crystal	space group	system	functional	remark	result
trigonal Rh2Al2Sn	P-3m1, #164	-	rev-vdW-DF2	-	electronic DOS in a window of about ±0.2 eV centered on the Fermi energy 0.449 states/eV per atom
monoclinic HfZr3Ni2Ge2Si2	Cm, #8	-4.5% (010) biaxial strain, out-of-plane dimension fixed	r²SCAN	-	electronic DOS in a window of about ±0.2 eV centered on the Fermi energy 0.463 states/eV per atom; strain energy 84.76 meV/atom; mean in-plane stress σ_∥ (positive = tensile) -20.68 GPa
Ir8Ge	I4/mmm	-	GGA-PBEsol	-	electronic DOS in a window of about ±0.2 eV centered on the Fermi energy 1.179 states/eV per atom
cubic CuSi	F-43m, #216	-	PBEsol+D3(BJ)	-	electronic DOS in a window of about ±0.2 eV centered on the Fermi energy 0.590 states/eV per atom; Fermi velocity averaged over the Fermi surface 9.200 10⁵ m/s; E − E(Immm) 754.4 meV/atom
HfPt2Se3Te3	P3m1	-	HSE06+D3(BJ)	-	electronic DOS in a window of about ±0.2 eV centered on the Fermi energy 0.144 states/eV per atom
CsNaMgPb	Ama2	+0.75% uniaxial strain along [001]	r2SCAN+rVV10	doubtful: the average over energy may be far from the value at the Fermi level itself, and can even change the other way	electronic DOS in a window of about ±0.2 eV centered on the Fermi energy 0.321 states/eV per atom
monoclinic CdAsP	C2, #5	2 GPa	GGA-PBEsol	-	electronic DOS in a window of about ±0.2 eV centered on the Fermi energy 0.318 states/eV per atom
trigonal RaIrPtSe6	P312, #149	-	rMS-RPBEl	-	electronic DOS in a window of about ±0.2 eV centered on the Fermi energy 0.802 states/eV per atom
rhombohedral BaCoCu2	R-3m, #166	-	GGA-PBEsol	-	electronic DOS in a window of about ±0.2 eV centered on the Fermi energy 1.041 states/eV per atom; Fermi velocity averaged over the Fermi surface 2.238 10⁵ m/s; spin polarization near E_F -52.45 %; Hill-averaged shear modulus G_H 24.80 GPa; Hill-averaged Young's modulus 65.83 GPa; C11 153.2 GPa
trigonal HgTe (mercuric telluride)	P-3m1, #164	-	r2SCAN+D3(BJ)	-	electronic DOS in a window of about ±0.2 eV centered on the Fermi energy 0.105 states/eV per atom
monoclinic Ag7Au	C2/m, #12	-	r²SCAN	-	electronic DOS in a window of about ±0.2 eV centered on the Fermi energy 0.235 states/eV per atom; Hill-averaged shear modulus G_H 30.73 GPa; Hill-averaged Young's modulus 84.24 GPa; polycrystalline Poisson's ratio ν (Hill average) 0.371; polycrystalline longitudinal sound velocity 3.622 km s⁻¹; transverse sound velocity v_t of the polycrystalline aggregate 1.641 km s⁻¹
Rh3Pb2S2	R-3m	+0.8% biaxial strain in the (0001) plane	TPSS	-	electronic DOS in a window of about ±0.2 eV centered on the Fermi energy 0.572 states/eV per atom